Calculated properties

a-InGaZnO4 (low density, 5.53 g/cc), O atom (bonded to 2 In, 1 Ga and 1 Zn; 3.81 Å from the defect) at an O vacancy holding one H (charge -1; as H on metal; the missing O was bonded to 3 In and 1 Ga; nearest metals Zn at 1.4 Å, In at 1.8 Å, In at 2.3 Å, Ga at 3.0 Å and Ga at 3.5 Å)
functional: LAK on r2SCAN geometries
remark: such values missed their lab check; a learned potential made the glass; metals trap two of the electrons, and in HSE06 such forms are almost never as stable as charge +1; includes a lasting rearrangement of the glass
¹⁷O quadrupole coupling constant (C_Q): -1.78 MHz